Calculated properties

We ran hybrid DFT (HSE06) on the (100) surface of FrCuO (Cmcm) (6.1 Å film) and found that its theoretical direct gap Eg,dir is 1.572 eV.

When a two-dimensional (2D) nanosheet of Zr3Ti2S10 (C2/m, no. 12) (1-layer-thick film) is calculated with MS1, the theoretical direct gap Eg,dir is 1.028 eV.